Task: estimate the HSE06+D3 result for CClN (#59) (under 3 GPa pressure).
Answer: frequency of the lowest Γ-point optical mode (negative values denote imaginary frequencies) 87.45 1/cm

Q: What does DFT-PBEsol give for Al₄Pt₃Ru (#123)?
A: The frequency of the lowest Γ-point optical mode (negative values denote imaginary frequencies) is -28.45 1/cm.

Task: estimate the PET-OMat-S (machine-learned potential) result for Pt₂Nb₃W₃ (#25).
Answer: frequency of the lowest Γ-point optical mode (negative values denote imaginary frequencies) 77.18 1/cm

Q: What does GFN1-xTB (tight binding) give for Co₃MoSi₄ (#146)?
A: The frequency of the lowest Γ-point optical mode (negative values denote imaginary frequencies) is 82.27 1/cm.